Computed values

compound; case; method; remark; As-H bond distance [angstrom]; r(As_ads–Ta_surf) [angstrom]; Δz above the uppermost heavy atom of the adsorbate-free surface [angstrom]
uncovered, distorted (100) face of TaN in its cubic phase; As atom (bonded to 3 H, and to Ta of the surface) of intact adsorbed AsH3, coverage 0.65 per nm²; r2SCAN+rVV10; "the thin slab distorts; the surface is metastable, as it has a lower form; at best metastable, as a reacted form is lower"; 1.51; 2.71; 2.1